First-principles data

We ran HSE06 on Ti2WS6 (space group P-31m) and found that its magnetic moment per atom is 0.22 μB per atom.
We ran PBEsol on Y3ZnN (space group Cmcm) and found that its density of states within about 0.4 eV of the Fermi energy is 0.832 states/eV per atom, its Hill shear modulus is 41.86 GPa, its isotropic Young's modulus in the Voigt–Reuss–Hill (VRH) scheme is 106.6 GPa, its Poisson's ratio from the Hill-averaged bulk and shear moduli is 0.273, its polycrystalline longitudinal sound velocity is 4.908 km s⁻¹ and its speed of sound (shear waves, polycrystal) is 2.743 km s⁻¹.
We ran r2SCAN+SOC on a (001)-oriented surface of IrAsTe (space group P2_1/c) (12.4 Å thick film) (remark: doubtful: it includes the strain energy of another functional's geometry) and found that its surface energy is 0.97 J m⁻².
When a neutral Au vacancy (site 3 of 3) in Ba2Au4Ga3Sn (space group P-4m2) (30-atom cell) is calculated with SOGGA11, the density of states within about 0.4 eV of the Fermi energy is 0.510 states/eV per atom.
We ran r²SCAN on Fe4NbZr (space group F-43m) and found that its magnetic moment per atom is 1.16 μB per atom.
When P2S3 (space group Pnma) is calculated with r2SCAN+D3(BJ), the hole effective mass mh* harmonically averaged over directions is 0.625 m₀.
We ran SevenNet-l3i5 (machine-learned potential) on a (10-10)-oriented surface of Ni5Cr (space group P-62m) (3.7 Å thick film) and found that its surface energy is 2.48 J m⁻².
We ran TASK on an atomically thin sheet of Ga2TeSe (space group Pnma) (1 layer thick) and found that its ionization potential (IP) is 5.65 eV.